First-principles data

compound, space group, system, theory, remark, substitution energy [eV]
La5NS4, C2/m, "Zr substituting for La (site 2 of 3), 1 in 15", optB88-vdW, doubtful: it includes the strain energy of another functional's geometry, 0.98
SnGe8C, Cm, "In substituting for Ge (site 4 of 8), 1 in 24", r²SCAN, -, 0.70
wolframite-type ScTaO4, P2/c, "Sn substituting for Sc, 1 in 4", r2SCAN+D3(BJ)-ATM, -, 7.02
Yb5Ag3, Fmmm, "Ca substituting for Yb (9-fold site), 1 in 20", PET-OMat-S (machine-learned potential), -, 0.12